Calculations on K in an interstitial position in B4C [No. 8] with DD-RSH-CAM (remark: this charge state isn't settled) yield a distance from the K atom to its nearest neighbour, C (charge +1) of 2.23 Å, a distance from the K atom to its nearest neighbour, C (charge -1) of 2.24 Å and a distance from the K atom to its nearest neighbour, C (charge -2) of 2.23 Å.